Computed values

Task: estimate the r2SCAN result for orthorhombic Ti₃Mo₂Ir intermetallic in Cmmm.
Answer: absorption cross section per unit volume of a small sphere in water from 400 to 700 nm 11 μm²/μm³ and absorption cross section per unit volume of a small sphere in water from 700 to 1350 nm 4.8 μm²/μm³

Task: estimate the r²SCAN+rVV10 result for monoclinic C₂H₆CsF₂Ga in C2/c.
Answer: 2p-projected electron count per C site in the occupied bands 3.7, occupied C 2p band center relative to the valence band maximum -2.88 eV, 1s-projected electron count per H site in the occupied bands 0.8, occupied H 1s band center relative to the valence band maximum -5.34 eV, 2p-projected electron count per F site in the occupied bands 5.7 and occupied F 2p band center relative to the valence band maximum -2.63 eV

Q: What does r2SCAN give for orthorhombic PtCu₂Au intermetallic in Cmmm?
A: The real part of the dielectric function at 633 nm is -11 and the imaginary part of the relative permittivity at 633 nm is 22.

Task: estimate the r2SCAN result for Li7IrO6 in R3.
Answer: effective mass of holes in the a–b plane 9.9 m_e and m_h* (∥ c) 4.5 m_e

Task: estimate the r2SCAN result for rhombohedral Ti₂VMo₂ intermetallic in R3̄m.
Answer: modulus of rigidity 48.9 GPa, elastic modulus (E) 134 GPa, ν 0.37, calculated density 7.30 g/cm³, bulk modulus 170 GPa and universal anisotropy 1.1

Q: What does r2SCAN give for orthorhombic La₃Zn₃Al₈ intermetallic in Immm?
A: The spectral width of the indefinite-permittivity range is 0.00 eV and the mean interband ε″ (800–2500 nm) is 46.

Q: What does r²SCAN+U+rVV10 give for tetragonal CsRb₂MnBr₅ (cesium rubidium manganese bromide) in I4/mcm?
A: The cell volume per atom is 35.5 Å³ per atom.

Task: estimate the r2SCAN result for orthorhombic BaMnS₃ (barium manganese sulfide) in Pnma.
Answer: hole mass along the b-axis 0.69 m_e, m_h* (∥ c) 1.0 m_e and effective mass of holes in the a direction 2.5 m_e

Q: What does r2SCAN give for orthorhombic TaNiRuPt intermetallic in Pmmm?
A: The size of the Ni NMR quadrupolar coupling C_Q is 9.20 MHz, the highest ν_NQR(Ni) is 5.13 MHz, the main component V_zz of the EFG tensor at Ru is -5.95 ×10²¹ V/m², the ruthenium electric field gradient (EFG) asymmetry parameter is 0.91, the size of the Ru NMR quadrupolar coupling C_Q is 66.1 MHz and the highest ν_NQR(Ru) is 17.8 MHz.

Q: What does r2SCAN give for Sc8Ga2Si in C2/m?
A: The T_C is 86 K, the T_MF is 184 K, the Curie–Weiss θ is 184 K and the energy width of the spin-wave spectrum is 159 meV.

Q: What does r2SCAN give for orthorhombic CaCuAl intermetallic in Pbcm?
A: The L* value is 83, the CIELAB a* (+ red, − green) is 1, the color parameter b* is 3 and the CIELAB chroma C* is 3.

Task: estimate the r²SCAN+U result for CsFe(HPO4)F2 in C2221.
Answer: B_0 50 GPa

Q: What does r2SCAN give for monoclinic Ga₅Al intermetallic in P2₁/m?
A: The reflectivity at 450 nm is 86 %, the reflectivity at 550 nm is 85 %, the reflectivity at 633 nm is 79 % and the reflectivity at 650 nm is 78 %.

Task: estimate the HSE06 result for Sr7CaMn2Fe6O24 in Amm2.
Answer: theoretical band gap E_g 0.00 eV

Q: What does r2SCAN give for CaAu2Ge2 in I4/mmm?
A: The L* value is 73, the CIELAB a* (+ red, − green) is -1, the color parameter b* is -9 and the CIELAB chroma C* is 9.

Task: estimate the r2SCAN result for monoclinic La₂Ga₃Al₃ intermetallic in Pm.
Answer: ρλ along the worst axis 38.8 ×10⁻¹⁶ Ω m²